1. B-niobia (space group C2/c, #15), neutral niobium monovacancy, 28-atom cell, O-rich: PW91 (remark: doubtful: it includes the strain energy of another functional's geometry) formation energy 6.77 eV
2. HfTiSi4 (space group F222), neutral Ti vacancy, 36-atom cell, from the pure elements: r2SCAN (remark: doubtful: it includes the strain energy of another functional's geometry) formation energy 4.35 eV
3. ZnSnP2 (zinc tin phosphide) (space group P-4m2, #115), neutral phosphorus-on-zinc antisite, 32-atom cell, from the pure elements: SevenNet-l3i5 (machine-learned potential) formation energy 1.49 eV
4. BN (space group F-43m), neutral B interstitial, 32-atom cell, B-rich: SevenNet-0 (machine-learned potential) formation energy 5.71 eV
5. RuMo (space group P-6m2, #187), neutral ruthenium monovacancy, 36-atom cell, Mo-rich: SevenNet-l3i5 (machine-learned potential) formation energy 2.11 eV
6. ordered CdS0.5Te0.5 (space group R3m, #160), neutral interstitial hydrogen, 28-atom cell, from the pure elements: optB88-vdW (remark: doubtful: it includes the strain energy of another functional's geometry) formation energy 1.65 eV
7. NaCl-type scandium phosphide, neutral phosphorus monovacancy, 32-atom cell, Sc-rich: PBE formation energy -0.23 eV
8. BiSeI (bismuth selenoiodide) (space group Pnma, #62), neutral bismuth monovacancy, 24-atom cell, from the pure elements: r2SCAN+D4 (remark: doubtful: it includes the strain energy of another functional's geometry) formation energy 2.88 eV
9. Ba2FeTaO6 (barium iron tantalate) (space group P4/mmm, #123), neutral barium monovacancy, 30-atom cell, from the pure elements: PBE (remark: not the ground state) formation energy 6.35 eV
10. ordered MoS1.5Se0.5 (space group P3m1, #156), neutral molybdenum-on-sulfur antisite (site 3 of 3), 24-atom cell, from the pure elements: MACE-MPA-0 (machine-learned potential) (remark: doubtful: it includes the strain energy of another functional's geometry) formation energy 4.15 eV
11. ordered TiSi0.5Ge0.5 (space group C2/m, #12), neutral germanium monovacancy, 28-atom cell, from the pure elements: PET-OMat-S (machine-learned potential) (remark: doubtful: the cell's symmetry or starting geometry may have kept it from a lower structure) formation energy 1.79 eV
12. β-Y2Si2O7 (space group C2/m), neutral Y interstitial, 33-atom cell, from the pure elements: MACE-MPA-0 (machine-learned potential) formation energy 3.40 eV
13. ordered InP0.25As0.5Sb0.25 (space group R3m, #160), neutral phosphorus monovacancy, 32-atom cell, from the pure elements: PBE+D3(BJ) (remark: doubtful: it includes the strain energy of another functional's geometry) formation energy 1.66 eV
14. ordered W0.5Mo0.5Ge0.75Si1.25 (space group Pm, #6), neutral germanium monovacancy (next to 2 Ge, 1 Mo, 3 Si and 4 W), 24-atom cell, from the pure elements: PBEsol formation energy 2.26 eV
15. TiMg2GeO6 (space group R3, #146), neutral germanium-on-magnesium antisite (site 1 of 2), 40-atom cell, from the pure elements: r2SCAN (remark: doubtful: it includes the strain energy of another functional's geometry) formation energy 5.46 eV
16. ZnAu2SiO4 (space group P-3m1, #164), neutral zinc monovacancy, 32-atom cell, from the pure elements: PBE formation energy 4.68 eV
17. ordered NbWS0.5Se3.5 (space group P3m1, #156), neutral tungsten-on-niobium antisite (site 1 of 2), 48-atom cell, from the pure elements: r2SCAN (remark: doubtful: it includes the strain energy of another functional's geometry) formation energy 0.83 eV
18. Se (selenium) (space group P3121, #152), neutral lattice vacancy, 27-atom cell, from the pure elements: PBE+D3(BJ) formation energy 1.30 eV
19. rock-salt HfC (space group Fm-3m), neutral H interstitial, 32-atom cell, Hf-rich: LDA (remark: doubtful: it includes the strain energy of another functional's geometry) formation energy 0.40 eV
20. Ni7Co2Mn3 (space group P2/m, #10), neutral nickel monovacancy (site 4 of 5), 24-atom cell, from the pure elements: SevenNet-0 (machine-learned potential) formation energy 1.09 eV
21. GeAlAsSe (space group P4/mmm, #123), neutral arsenic-on-germanium antisite, 32-atom cell, from the pure elements: PET-OMAD-S (machine-learned potential) formation energy 0.49 eV
22. ordered Mg0.5Cd0.5SnO3 (space group R3, #146), neutral interstitial copper, 40-atom cell, from the pure elements: PET-OMAD-S (machine-learned potential) formation energy 2.75 eV
23. Ti3WCN (space group Imm2), neutral C interstitial, 30-atom cell, from the pure elements: PBE formation energy -1.50 eV
24. In3N2As (space group P63mc, #186), neutral arsenic monovacancy, 36-atom cell, from the pure elements: PET-MAD-S 1.6 (machine-learned potential) formation energy -0.32 eV
25. AlGa2N2P (space group Cm, #8), neutral phosphorus-on-aluminum antisite (3-fold site), 24-atom cell, from the pure elements: PBEsol formation energy 2.83 eV
26. CrTiC2 (space group R-3m, #166), neutral chromium monovacancy, 28-atom cell, from the pure elements: PBEsol formation energy 4.97 eV
27. BiSb3Te6 (space group Cm, #8), neutral tellurium monovacancy (site 2 of 6), 30-atom cell, from the pure elements: PET-OMAD-S+D3(BJ) (machine-learned potential) formation energy 1.48 eV
28. ordered Cd0.75Zn0.25S (space group P-43m, #215), neutral cadmium monovacancy, 32-atom cell, from the pure elements: PBE (remark: doubtful: it includes the strain energy of another functional's geometry) formation energy 3.55 eV
29. ordered AlTe0.25Se0.5S0.25 (space group P3m1, #156), neutral tellurium monovacancy, 32-atom cell, from the pure elements: PBE+D3(BJ) formation energy 1.78 eV
30. ordered Ga1.5Al0.5O3 (space group Cm, #8), neutral oxygen monovacancy (site 6 of 6), 30-atom cell, from the pure elements: PBE+D3 (remark: doubtful: it includes the strain energy of another functional's geometry) formation energy 5.43 eV
31. ordered Ge0.1Si0.9 (space group P1, #1), neutral silicon monovacancy (site 5 of 9), 30-atom cell, Ge-rich: SCAN (remark: doubtful: it includes the strain energy of another functional's geometry) formation energy 4.00 eV
32. SiC (silicon carbide) (space group P3m1, #156), neutral interstitial oxygen, 40-atom cell, from the pure elements: SevenNet-0+D3(BJ) (machine-learned potential) formation energy 0.50 eV